Sb solute at the Σ9(114)[1-10] STGB in bcc Mo, substituting for Mo 1.5 Å from the boundary plane, one solute atom per 0.84 nm² by DFT (r2SCAN) (remark: this method missed its lab check) => solute segregation energy, referenced to a substitutional site in bulk Mo (negative values favour segregation) -0.54 eV